Relaxed structures from a DFT study of interstitial Na at the Te core of the 30° Shockley partial in ZnTe (F-43m)

They can include metastable forms and reference structures, such as a clean host or a free molecule. Learned potentials proposed many of the starting structures, and made any amorphous part.

The host after the guest has left (288 Te and 288 Zn atoms), relaxed in r2SCAN:
576
Lattice="23.1802 -21.2111 1.0321 21.8721 21.2111 -1.1864 0 0 17.2967" pbc="T T T"
Zn 29.395 11.074 -0.563
Te 11.884 10.132 -0.515
Te 26.913 10.161 -0.45
Te 29.388 13.69 -0.542
Zn 26.939 7.532 -0.418
Te 19.419 10.141 -0.369
Zn 14.39 11.006 -0.422
Zn 21.915 11.028 -0.379
Te 14.407 13.673 -0.429
Te 21.913 13.672 -0.366
Zn 16.921 14.545 -0.364
Zn 24.413 14.57 -0.415
Zn 17.024 3.96 -0.25
Te 16.955 6.614 -0.346
Te 24.466 6.622 -0.342
Zn 19.448 7.492 -0.326
Te 24.436 17.206 -0.348
Zn 19.49 18.099 -0.281
Te 22.066 3.083 -0.213
Zn 24.532 3.984 -0.25
Zn 14.754 0.43 -0.052
Zn 22.233 0.441 -0.054
Zn 29.669 0.507 -0.059
Te 27.24 -0.457 -0.037
Te 19.764 -0.444 -0.041
Te 24.936 -3.983 0.137
Zn 19.896 -3.088 0.104
Te 12.312 -0.465 0.06
Zn 12.412 -3.1 0.218
Zn 27.428 -3.11 0.172
Te 30.055 -7.512 0.326
Te 32.571 -3.917 0.296
Zn 10.014 -6.652 0.433
Zn 32.557 -6.614 0.404
Te 9.978 -4.05 0.434
Te 40.148 -4.008 0.736
Zn 35.11 -3.135 0.652
Zn 5.067 -3.085 0.766
Te 42.793 -0.453 0.885
Te 35.35 -0.444 0.93
Zn 40.343 0.465 0.944
Te 5.135 -0.46 0.977
Zn 2.71 0.447 0.972
Te 40.556 3.108 1.17
Zn 35.696 4.107 1.314
Zn 5.587 3.898 1.408
Te 35.685 6.716 1.372
Zn 33.162 0.738 1.54
Te 33.185 3.295 1.59
Zn 8.126 7.435 1.617
Zn 30.663 7.592 1.59
Te 30.657 10.206 1.583
Zn 28.139 14.576 1.642
Te 13.176 6.599 1.742
Te 28.203 6.652 1.74
Te 15.656 10.138 1.75
Zn 25.656 11.042 1.72
Te 25.647 13.673 1.735
Te 10.743 3.012 1.758
Zn 13.223 3.932 1.843
Zn 28.235 4.024 1.825
Te 20.718 6.615 1.843
Zn 15.674 7.479 1.803
Zn 23.202 7.505 1.818
Te 23.168 10.144 1.78
Zn 18.159 11.015 1.789
Te 18.168 13.669 1.798
Zn 20.674 14.557 1.803
Zn 23.224 18.108 1.831
Te 18.314 3.087 1.931
Te 25.793 3.086 1.921
Zn 20.793 3.97 1.936
Te 20.711 17.205 1.87
Te 8.637 -0.609 1.994
Te 23.503 -0.453 2.125
Te 16.032 -0.445 2.128
Te 30.967 -0.44 2.131
Zn 18.494 0.443 2.105
Zn 25.966 0.448 2.104
Zn 10.994 0.364 2.23
Te 26.191 -18.118 2.318
Zn 21.201 -17.207 2.317
Te 21.168 -3.971 2.278
Zn 16.149 -3.085 2.294
Zn 23.655 -3.101 2.281
Te 21.261 -14.559 2.393
Zn 23.776 -13.688 2.403
Te 23.782 -11.033 2.416
Zn 18.787 -10.127 2.421
Te 18.747 -7.488 2.388
Te 26.272 -7.516 2.41
Zn 21.239 -6.617 2.367
Te 13.684 -3.98 2.384
Te 28.729 -3.977 2.361
Zn 31.234 -3.12 2.407
Te 28.785 -14.632 2.497
Zn 16.315 -13.629 2.458
Te 16.29 -11 2.478
Zn 26.294 -10.179 2.464
Zn 13.738 -6.609 2.464
Zn 28.774 -6.649 2.469
Te 31.309 -11.091 2.581
Zn 11.285 -10.144 2.607
Te 11.266 -7.53 2.587
Te 33.816 -7.506 2.59
Zn 8.75 -3.096 2.637
Zn 33.806 -10.19 2.661
Zn 36.334 -6.664 2.76
Te 36.38 -3.99 2.817
Te 6.266 -4.023 2.901
Zn 38.917 -3.121 2.902
Te 39.076 -0.456 3.09
Te 1.446 -0.449 3.129
Zn 36.652 0.515 3.114
Zn 44.053 0.459 3.06
Zn 6.592 0.341 3.259
Zn 39.361 4.028 3.346
Te 36.852 3.135 3.451
Te 6.854 3.014 3.588
Zn 34.436 7.586 3.553
Te 31.933 6.737 3.737
Zn 31.891 4.136 3.771
Te 9.387 6.539 3.804
Te 11.884 10.132 3.809
Zn 29.395 11.074 3.761
Te 29.388 13.69 3.782
Zn 9.405 3.84 3.859
Zn 11.884 7.453 3.884
Zn 26.939 7.532 3.906
Te 26.913 10.161 3.874
Zn 14.39 11.006 3.902
Zn 21.915 11.028 3.945
Te 14.407 13.673 3.896
Zn 24.413 14.57 3.909
Te 14.54 3.077 4.035
Te 29.496 3.125 3.994
Te 16.955 6.613 3.978
Te 24.466 6.622 3.982
Zn 19.448 7.492 3.998
Te 19.418 10.141 3.955
Te 21.913 13.672 3.958
Zn 16.921 14.545 3.96
Te 24.436 17.206 3.976
Zn 19.49 18.099 4.043
Te 22.066 3.083 4.111
Zn 17.024 3.96 4.074
Zn 24.532 3.984 4.074
Te 27.24 -0.457 4.287
Te 19.764 -0.444 4.283
Zn 14.754 0.43 4.271
Zn 22.233 0.441 4.27
Zn 29.669 0.507 4.265
Zn 19.896 -3.088 4.428
Te 12.312 -0.465 4.384
Te 22.42 -18.105 4.47
Zn 24.957 -17.228 4.481
Te 22.501 -7.5 4.536
Zn 17.485 -6.607 4.549
Te 17.418 -3.968 4.463
Te 24.936 -3.983 4.461
Zn 12.412 -3.1 4.542
Zn 27.428 -3.11 4.496
Te 25.013 -14.572 4.565
Te 17.527 -14.545 4.608
Zn 20.033 -13.665 4.562
Zn 27.543 -13.735 4.649
Te 27.55 -11.063 4.637
Te 20.029 -11.02 4.581
Zn 22.532 -10.15 4.575
Zn 15.037 -10.12 4.648
Te 15 -7.49 4.622
Zn 25.002 -6.639 4.558
Te 32.571 -3.917 4.62
Zn 30.059 -10.192 4.724
Te 30.055 -7.512 4.651
Zn 32.557 -6.614 4.728
Te 12.545 -11.009 4.756
Zn 10.014 -6.653 4.757
Te 9.978 -4.051 4.758
Zn 35.11 -3.135 4.976
Te 40.148 -4.008 5.06
Zn 5.066 -3.085 5.09
Te 42.793 -0.453 5.21
Te 5.135 -0.46 5.302
Te 35.35 -0.444 5.254
Zn 2.71 0.446 5.295
Zn 40.343 0.465 5.268
Te 40.556 3.108 5.494
Zn 35.696 4.107 5.639
Zn 5.587 3.897 5.732
Te 35.685 6.716 5.696
Zn 33.162 0.738 5.864
Te 33.185 3.295 5.914
Zn 8.126 7.435 5.941
Zn 30.663 7.592 5.915
Te 30.657 10.206 5.908
Zn 25.657 11.042 6.044
Zn 28.139 14.576 5.966
Te 10.743 3.012 6.082
Zn 28.235 4.024 6.15
Te 13.176 6.599 6.066
Te 28.203 6.652 6.064
Zn 15.674 7.478 6.127
Zn 23.202 7.505 6.142
Te 15.656 10.138 6.074
Te 23.168 10.145 6.105
Zn 18.159 11.015 6.114
Te 18.168 13.669 6.122
Te 25.647 13.673 6.059
Zn 20.674 14.557 6.127
Te 25.793 3.086 6.246
Zn 13.223 3.932 6.167
Te 20.718 6.615 6.167
Te 20.711 17.205 6.194
Zn 23.223 18.108 6.155
Te 8.636 -0.609 6.316
Te 18.314 3.087 6.256
Zn 20.793 3.97 6.26
Te 23.503 -0.453 6.449
Zn 18.494 0.444 6.429
Zn 25.966 0.449 6.428
Te 16.032 -0.445 6.452
Te 30.967 -0.44 6.455
Te 26.191 -18.118 6.642
Zn 21.201 -17.207 6.641
Te 21.168 -3.971 6.602
Zn 16.149 -3.085 6.618
Zn 23.655 -3.101 6.605
Zn 10.994 0.364 6.555
Te 21.261 -14.559 6.717
Zn 23.775 -13.688 6.727
Te 23.782 -11.033 6.741
Zn 18.787 -10.127 6.745
Te 18.747 -7.488 6.712
Te 26.272 -7.516 6.734
Zn 21.239 -6.617 6.691
Te 13.684 -3.98 6.708
Te 28.729 -3.977 6.686
Zn 31.234 -3.12 6.731
Te 28.785 -14.632 6.821
Zn 16.315 -13.629 6.782
Te 16.29 -11 6.802
Zn 26.294 -10.179 6.788
Zn 13.738 -6.609 6.788
Zn 28.774 -6.649 6.793
Te 31.309 -11.091 6.905
Zn 11.285 -10.144 6.931
Te 11.266 -7.529 6.912
Te 33.816 -7.506 6.914
Zn 33.806 -10.19 6.985
Zn 8.75 -3.096 6.96
Zn 36.334 -6.664 7.084
Te 36.38 -3.99 7.141
Te 6.266 -4.023 7.225
Zn 38.917 -3.121 7.226
Te 39.076 -0.456 7.414
Zn 36.652 0.515 7.439
Zn 44.053 0.459 7.384
Te 1.446 -0.449 7.453
Zn 6.594 0.341 7.583
Zn 39.361 4.028 7.67
Te 36.852 3.135 7.775
Te 6.854 3.014 7.912
Zn 34.436 7.586 7.877
Zn 31.891 4.136 8.095
Te 9.388 6.539 8.128
Te 31.933 6.737 8.061
Te 11.884 10.132 8.133
Zn 29.395 11.074 8.085
Te 29.388 13.69 8.106
Zn 9.405 3.84 8.183
Zn 11.884 7.453 8.208
Zn 26.939 7.532 8.23
Te 26.913 10.161 8.198
Zn 14.39 11.006 8.226
Te 14.407 13.673 8.22
Zn 24.413 14.57 8.233
Te 29.496 3.125 8.318
Te 16.955 6.614 8.302
Te 24.466 6.622 8.306
Zn 19.448 7.492 8.322
Te 19.418 10.141 8.279
Zn 21.915 11.028 8.269
Te 21.913 13.672 8.282
Zn 16.921 14.545 8.285
Te 24.435 17.205 8.3
Te 14.54 3.077 8.359
Te 22.066 3.083 8.435
Zn 17.024 3.96 8.398
Zn 24.532 3.984 8.398
Zn 19.49 18.099 8.367
Te 27.24 -0.457 8.612
Te 19.764 -0.444 8.607
Zn 14.754 0.43 8.596
Zn 22.233 0.441 8.594
Zn 29.669 0.507 8.589
Te 12.312 -0.465 8.709
Te 22.42 -18.105 8.795
Zn 24.957 -17.228 8.805
Te 17.418 -3.968 8.787
Te 24.936 -3.983 8.785
Zn 19.896 -3.088 8.752
Zn 27.428 -3.11 8.82
Te 25.013 -14.572 8.889
Te 17.527 -14.545 8.932
Zn 20.033 -13.665 8.886
Te 20.029 -11.02 8.905
Zn 22.532 -10.15 8.899
Te 15 -7.49 8.946
Te 22.501 -7.5 8.86
Zn 17.485 -6.607 8.873
Zn 25.002 -6.639 8.883
Te 32.571 -3.917 8.944
Zn 12.412 -3.1 8.866
Zn 27.543 -13.734 8.973
Te 27.55 -11.063 8.961
Zn 30.059 -10.192 9.048
Zn 15.037 -10.12 8.972
Te 30.055 -7.512 8.975
Te 12.545 -11.009 9.08
Zn 10.013 -6.652 9.082
Zn 32.557 -6.614 9.052
Te 9.978 -4.05 9.082
Zn 35.11 -3.135 9.301
Te 40.148 -4.008 9.384
Zn 5.066 -3.086 9.414
Te 42.793 -0.453 9.534
Te 5.134 -0.46 9.625
Te 35.35 -0.444 9.578
Zn 2.709 0.447 9.619
Zn 40.343 0.465 9.592
Te 40.556 3.108 9.818
Zn 35.696 4.107 9.963
Te 35.685 6.716 10.02
Zn 5.587 3.898 10.056
Zn 33.162 0.738 10.188
Te 33.185 3.295 10.238
Zn 30.663 7.592 10.239
Te 30.657 10.206 10.232
Zn 8.126 7.435 10.265
Zn 28.139 14.576 10.29
Te 10.743 3.012 10.406
Te 13.176 6.599 10.391
Te 28.203 6.652 10.388
Te 15.656 10.138 10.398
Te 23.168 10.145 10.429
Zn 18.159 11.016 10.438
Zn 25.657 11.042 10.368
Te 18.168 13.67 10.446
Te 25.647 13.673 10.383
Zn 13.223 3.932 10.491
Zn 28.235 4.024 10.474
Te 20.718 6.615 10.492
Zn 15.674 7.479 10.451
Zn 23.202 7.505 10.467
Zn 20.674 14.557 10.451
Te 20.711 17.205 10.518
Zn 23.224 18.108 10.479
Te 8.637 -0.608 10.641
Te 18.314 3.087 10.58
Te 25.793 3.086 10.57
Zn 20.793 3.97 10.584
Te 23.503 -0.453 10.774
Te 16.032 -0.445 10.776
Te 30.967 -0.44 10.779
Zn 18.494 0.444 10.753
Zn 25.966 0.449 10.752
Te 21.168 -3.971 10.926
Zn 16.149 -3.085 10.942
Zn 23.655 -3.101 10.929
Zn 10.994 0.365 10.879
Te 26.191 -18.118 10.966
Zn 21.201 -17.207 10.965
Te 21.26 -14.559 11.042
Te 18.747 -7.488 11.037
Zn 21.239 -6.617 11.015
Te 13.684 -3.98 11.032
Te 28.729 -3.977 11.01
Te 28.785 -14.632 11.145
Zn 23.775 -13.688 11.051
Zn 16.315 -13.629 11.106
Te 16.29 -11 11.126
Te 23.782 -11.033 11.065
Zn 26.294 -10.179 11.112
Zn 18.787 -10.127 11.069
Te 26.272 -7.515 11.058
Zn 13.738 -6.609 11.112
Zn 28.774 -6.649 11.117
Zn 31.234 -3.12 11.055
Te 31.309 -11.091 11.229
Te 11.266 -7.529 11.236
Te 33.816 -7.506 11.238
Zn 33.806 -10.19 11.309
Zn 11.285 -10.143 11.255
Zn 8.75 -3.095 11.284
Zn 36.334 -6.664 11.408
Te 6.266 -4.022 11.549
Te 36.38 -3.99 11.465
Zn 38.917 -3.121 11.551
Te 39.076 -0.456 11.738
Zn 44.053 0.459 11.708
Te 1.446 -0.449 11.777
Zn 36.652 0.515 11.763
Zn 6.593 0.341 11.905
Zn 39.361 4.028 11.994
Te 36.852 3.135 12.099
Te 6.854 3.014 12.236
Zn 34.436 7.586 12.201
Zn 31.891 4.136 12.419
Te 31.933 6.737 12.385
Zn 29.395 11.074 12.409
Te 29.388 13.69 12.431
Zn 9.405 3.841 12.507
Te 9.388 6.539 12.452
Zn 11.884 7.453 12.532
Te 11.884 10.132 12.457
Te 26.913 10.162 12.522
Te 14.407 13.673 12.544
Te 29.496 3.125 12.642
Te 16.955 6.614 12.626
Te 24.466 6.622 12.631
Zn 19.448 7.492 12.646
Zn 26.939 7.532 12.555
Te 19.418 10.141 12.603
Zn 14.39 11.006 12.551
Zn 21.915 11.028 12.594
Te 21.914 13.672 12.606
Zn 16.921 14.545 12.609
Zn 24.413 14.57 12.557
Te 24.435 17.206 12.624
Te 14.54 3.077 12.684
Zn 17.024 3.961 12.722
Zn 24.532 3.984 12.723
Zn 19.49 18.099 12.692
Te 22.066 3.083 12.759
Te 27.24 -0.457 12.936
Te 19.764 -0.444 12.931
Zn 14.754 0.43 12.92
Zn 22.233 0.441 12.918
Zn 29.669 0.507 12.913
Te 12.312 -0.465 13.033
Te 22.42 -18.105 13.119
Zn 24.957 -17.228 13.13
Te 17.418 -3.968 13.111
Te 24.936 -3.983 13.11
Zn 19.896 -3.088 13.076
Zn 27.428 -3.11 13.144
Te 25.013 -14.572 13.213
Zn 20.033 -13.665 13.21
Te 20.029 -11.02 13.229
Zn 22.532 -10.15 13.223
Te 22.501 -7.5 13.184
Zn 17.485 -6.607 13.197
Zn 25.002 -6.639 13.207
Zn 12.412 -3.1 13.19
Te 17.527 -14.545 13.256
Zn 27.543 -13.734 13.297
Te 27.55 -11.063 13.285
Zn 15.037 -10.12 13.296
Te 15 -7.49 13.27
Te 30.055 -7.512 13.299
Te 32.571 -3.917 13.268
Te 12.545 -11.009 13.404
Zn 30.059 -10.192 13.372
Zn 10.014 -6.651 13.406
Zn 32.557 -6.614 13.376
Te 9.977 -4.049 13.406
Zn 35.11 -3.135 13.625
Te 40.148 -4.008 13.708
Zn 5.067 -3.086 13.738
Te 5.134 -0.46 13.948
Te 42.794 -0.453 13.858
Te 35.35 -0.444 13.902
Zn 2.709 0.447 13.944
Zn 40.343 0.465 13.916
Te 40.556 3.108 14.142
Zn 35.696 4.107 14.287
Te 35.685 6.716 14.345
Zn 5.587 3.898 14.38
Zn 33.162 0.738 14.513
Te 33.185 3.295 14.562
Zn 8.126 7.435 14.589
Zn 30.663 7.592 14.563
Te 30.657 10.206 14.556
Zn 28.139 14.576 14.614
Te 10.744 3.013 14.73
Te 13.176 6.599 14.715
Te 28.203 6.652 14.712
Te 15.656 10.139 14.722
Zn 25.657 11.042 14.693
Te 25.647 13.673 14.707
Zn 13.224 3.933 14.815
Zn 28.235 4.024 14.798
Te 20.718 6.615 14.816
Zn 15.674 7.479 14.775
Zn 23.202 7.505 14.791
Te 23.168 10.145 14.753
Zn 18.159 11.016 14.762
Te 18.168 13.67 14.77
Zn 20.674 14.557 14.775
Te 20.711 17.205 14.842
Zn 23.224 18.109 14.803
Te 18.314 3.087 14.904
Te 25.793 3.086 14.894
Zn 20.793 3.97 14.908
Te 8.637 -0.608 14.967
Te 23.503 -0.453 15.098
Te 16.032 -0.445 15.1
Te 30.967 -0.44 15.103
Zn 18.494 0.444 15.077
Zn 25.966 0.448 15.076
Zn 10.994 0.365 15.204
Te 26.191 -18.118 15.29
Zn 21.201 -17.207 15.289
Zn 21.239 -6.617 15.339
Te 21.168 -3.972 15.25
Te 28.729 -3.977 15.334
Zn 16.149 -3.085 15.266
Zn 23.655 -3.101 15.253
Te 21.261 -14.559 15.366
Zn 23.776 -13.688 15.375
Zn 16.315 -13.629 15.43
Te 23.782 -11.033 15.389
Zn 26.294 -10.179 15.436
Zn 18.787 -10.127 15.393
Te 18.747 -7.488 15.361
Te 26.272 -7.516 15.382
Zn 13.738 -6.609 15.436
Zn 28.774 -6.649 15.441
Te 13.684 -3.98 15.356
Zn 31.234 -3.12 15.379
Te 28.785 -14.632 15.469
Te 16.29 -11 15.45
Te 31.309 -11.091 15.553
Zn 33.806 -10.19 15.633
Zn 11.285 -10.143 15.58
Te 11.266 -7.529 15.56
Te 33.816 -7.506 15.563
Zn 8.75 -3.095 15.61
Zn 36.334 -6.664 15.732
Te 36.38 -3.99 15.79
Te 6.266 -4.022 15.874
Zn 38.917 -3.12 15.875
Zn 44.053 0.459 16.033
Te 39.076 -0.456 16.062
Te 1.446 -0.449 16.102
Zn 36.652 0.515 16.087
Zn 6.591 0.342 16.23
Zn 39.361 4.028 16.318
Te 36.852 3.135 16.423
Zn 34.436 7.586 16.526
Te 6.854 3.015 16.56
Zn 31.891 4.136 16.744
Te 31.933 6.737 16.709
Zn 9.405 3.841 16.831
Te 9.387 6.539 16.776
Zn 11.884 7.453 16.856
Te 14.54 3.077 17.008
Te 29.496 3.125 16.966
Te 22.42 -18.105 17.443
Te 17.418 -3.968 17.435
Zn 24.957 -17.228 17.454
Te 25.013 -14.572 17.537
Zn 20.033 -13.665 17.534
Zn 22.532 -10.15 17.547
Te 22.501 -7.5 17.508
Zn 17.485 -6.607 17.521
Zn 25.002 -6.639 17.531
Te 17.527 -14.545 17.58
Zn 27.543 -13.734 17.621
Te 27.55 -11.063 17.609
Te 20.029 -11.02 17.553
Zn 15.037 -10.12 17.621
Te 15 -7.49 17.594
Te 12.545 -11.009 17.728
Zn 30.059 -10.192 17.697
